DFT results

the reaction H2O* → OH* + H* on Mo(110) precovered with 2.3 (Cp) per nm², 1.75 nm² cell
functional: harmonic transition-state theory on r²SCAN+rVV10//rev-vdW-DF2
remark: the same calculation in rev-vdW-DF2 missed its lab check on clean surfaces' barriers
log10 k$_{fwd}$ (s⁻¹) at 200 °C: 10.7
log10 k$_{fwd}$ (s⁻¹) at 300 °C: 11.1
log10 k$_{fwd}$ (s⁻¹) at 400 °C: 11.3
log10 of the site-normalized backward rate constant in s⁻¹ at unit coverages, 300 °C: -2.6